Calculated properties

| formula | symmetry | case | method | result |
|---|---|---|---|---|
| AgAl3As2Te2 | P-4m2, No. 115 | - | r²SCAN | volume 26.6 A^3/atom |
| SrAl(BO3)F2 | P-62c, No. 190 | (0001) surface plane | r²SCAN | surface formation energy 0.78 J m⁻² |
| CsCl-type MgRh | Pm-3m | - | PBEsol | D_calc 7.21 g/cm³; energy relative to competing phases -37 meV/atom; density of states at the Fermi energy 0.57 per eV per atom |
| Ag2GaAlSe4 (silver gallium aluminum selenide) | I-4, No. 82 | - | r²SCAN | magnetic moment 0.00 μB/atom |
| intermetallic Ca3Ag4Ga4 | Immm, No. 71 | NM calculation | r²SCAN | ΔHf -0.34 eV atom⁻¹ |
| Sc2MgSi2 (scandium magnesium silicide) | P4/mbm, No. 127 | (100) surface plane | r²SCAN | E_vac − EF 4.05 eV |
| Au4GeO4 | P42/n | - | perturbation theory (r2SCAN) | high-frequency dielectric constant used as input to AMSET 7.0 |
| ZrNbSb (zirconium niobium antimonide) | Pnma, No. 62 | - | Meep, on r2SCAN | polarization extinction ratio (PER) of the wire grid at 365 nm 31.4 dB; wire-grid polarizer transmittance at 365 nm 65 % |